First-principles data

Formula, Symmetry, System, Method, Shortest S-Cu interatomic distance [angstrom], Displacement of S from the ideal lattice site [angstrom]
Cu, Fm-3m, "Ag-S pair (Ag on Cu's site and S on Cu's site), 108-site supercell, 3.59 Å apart, on lattice sites 3.57 Å apart, sharing 4 host neighbours", r²SCAN, 2.56, 0.00